Calculated properties

DFT-PBE gives Ce substituting for Si (site 2 of 2) in α-Si3N4 (P31c) (1 in 12) a lattice constant a of 8.036 Å, a lattice constant c of 5.700 Å, a mean distance from the doped site to its 4 nearest neighbours of 2.162 Å and a change in volume per atom of 6.378 %.
DFT (LDA) gives a zinc substitutional on indium (Zn_{In}) in InTe (indium(II) telluride) (P63/mmc) (1 in 16) (remark: doubtful: it includes the strain energy of another functional's geometry) a substitution energy of 0.3 eV.
MACE-MPA-0 (machine-learned potential) gives Sn2SiGeO8 (Pmmm) (remark: doubtful: the cell and its end members may not have kept one structure) an energy of mixing from SnGeO4 and SnSiO4 in the Pmmm structure of -2.977 meV/atom.
DFT-r2SCAN gives PdNiGeSi(1 1 0) (Pmm2) (4.7 Å film) (remark: doubtful: it includes the strain energy of another functional's geometry) a surface energy of 0.8 J/m2.
DFT-HSE06 gives a thin film exposing the (10-10) face of Li3LaBi2 (about 12 Å thick) (remark: doubtful: the step to a band edge, which was taken from another method's bands, may not hold here) a calculated band gap of 0.3 eV.
WC gives Y3TaO7 (Cmcm) (remark: doubtful: it includes the strain energy of another functional's geometry) a formation energy of -3.5 eV/atom.
DFT-PBEsol gives fcc copper(1 1 0) (5.1 Å film) a surface energy of 1.9 J/m2. As measured, Cu (fcc, Fm-3m) has a mean surface energy of 1.75 J/m².
DFT-PBEsol gives a neutral zirconium vacancy (V_{Zr}) (next to 8 As and 1 Se) in Zr2As3Se (P4mm) (24-atom cell) a density of states within about 0.4 eV of the Fermi level of 0.332 states/eV per atom.
DFT-PBE gives ZrMoN2 (P-6m2) (remark: doubtful: it includes the strain energy of another functional's geometry) a formation energy of -0.9 eV/atom.
DFT (LDA) gives WSeTe (R3m) a volume of 22 Å³/atom.
PET-OMAD-S (machine-learned potential) gives In2Ga(0 1 0) (Fmmm) (7.2 Å film) (remark: doubtful) a surface energy of 0.4 J/m2.
DFT (LDA) gives Hf3Zr3C2N4 (Pm) (remark: doubtful: it includes the strain energy of another functional's geometry) a formation energy of -1.8 eV/atom.
DFT (LDA) predicts that Si substituting for Sb in Al4Sb3As (P-43m) (1 in 12) (remark: doubtful: it includes the strain energy of another functional's geometry) has a substitution energy of 1.1 eV.
DFT-r2SCAN gives the (001) surface of orthorhombic BaI2 (Pnma) (15.9 Å film) an ionization potential of 6.9 eV.
DFT-PBE predicts that ScGaIn2O6 (R3) has a density of 6.062 g/cm³, a mean distance to the nearest neighbour of 2.048 Å, a lattice constant a of 5.391 Å, a lattice constant c of 14.38 Å, a mean distance from Sc to its 6 nearest neighbours of 2.148 Å and a mean distance from Ga to its 6 nearest neighbours of 2.052 Å.
SevenNet-l3i5 (machine-learned potential) predicts that a neutral indium vacancy (V_{In}) in Ag3In (P-3m1) (36-atom cell, Ag-rich) has a formation energy of 0.2 eV.
PET-OMAD-S (machine-learned potential) gives a neutral gallium vacancy (V_{Ga}) (4-fold site) in GaAlNAs (P3m1) (32-atom cell, from the pure elements) a formation energy of 0.1 eV.
DFT-r2SCAN predicts that a sheet of Zr2TiSe6 has a highest zone-centre vibration of the computed cell of 276.3 cm⁻¹.
DFT-PBE gives Ni2Pt4GeSi5 (Pm) a mean distance from Ni to its 6 nearest neighbours of 2.479 Å and a mean distance from Pt to its 6 nearest neighbours of 2.531 Å.
DFT-PBEsol gives the (100) surface of tetragonal WO3 (P4/ncc) (5.3 Å film) a mean distance to the nearest neighbour of 1.758 Å, a distance between the film's outermost nuclei of 4.842 Å and a shortest distance between two atoms of 1.698 Å.
DFT-r2SCAN predicts that the (010) surface of IrSbTe (Pca21) (12.8 Å film) has a calculated smallest direct gap of 0.758 eV.
DFT-PBEsol predicts that CoNi2Si6 (P-3m1) has a volume of 13 Å³/atom.
DFT-PBE gives a thin film exposing the (101) face of HfO2 (hafnium(IV) oxide) (about 9 Å thick) a calculated band gap of 4.3 eV.
DFT (LDA) gives BiSbTe3 (R3m) a calculated band gap of 0.2 eV.
DFT-PBEsol gives InGaO3(11-20) (R3c) (7.9 Å film) a mean distance to the nearest neighbour of 1.939 Å, a distance between the film's outermost nuclei of 6.949 Å and a shortest distance between two atoms of 1.855 Å.
DFT-PBEsol predicts that MgCdTe2(1 1 0) (I-42d) (11.4 Å film) has a surface energy of 0.3 J/m2.
rSCAN gives Ga2Al3As5(1 0 0) (I-4m2) (8.1 Å film) (remark: doubtful: it includes the strain energy of another functional's geometry) a surface energy of 0.8 J/m2.
HSE06@PBE gives GaAlAs2(0 1 0) (Cm) (10.0 Å film) an electron affinity of 3.7 eV.
PBE0@PBE gives MgZnO2(11-20) (R-3m) (6.1 Å film) an electron affinity of 3.2 eV.
optB88-vdW gives a two-dimensional structure of TaMoS4 (Cm) (2 layers) a cleavage energy of 0.5 J/m2.
DFT-PBEsol gives ZrSiC2 (P3m1) a lattice constant a of 3.305 Å and a lattice constant c of 16.72 Å.
DFT-PBE gives L11 PtCu(10-10) (R-3m) (3.9 Å film) a surface energy of 1.7 J/m2.